Simulation summary

uncovered Cu(111) compared with a SiOCH surrogate, methylated amorphous SiO2 carrying 2.8 Si-bound CH3 and 1.4 OH per nm², initial uptake of (diisopropylamino)silane after the inhibitor aniline (100 Pa; a layer with a one-molecule gap in each cell wherever it stays), under 10 Pa of precursor by transition-state theory on optB88-vdW//r2SCAN+rVV10 (no better than guessing on published processes) (remark: r2SCAN+rVV10 missed its lab check on sticking probabilities; first steps on ideal surfaces, not a film's selectivity; one patch of a glass that a learned potential made; the slab may have a lower form; this approach missed its lab check on selectivity; uptake on Cu(111) is rough; uptake on SiOCH is rough) => decadic logarithm of the uptake rate ratio r(Cu(111))/r(SiOCH) at 150 °C 0.7, decadic logarithm of the uptake rate ratio r(Cu(111))/r(SiOCH) at 250 °C 1.8, decadic logarithm of the uptake rate ratio r(Cu(111))/r(SiOCH) at 350 °C 2.6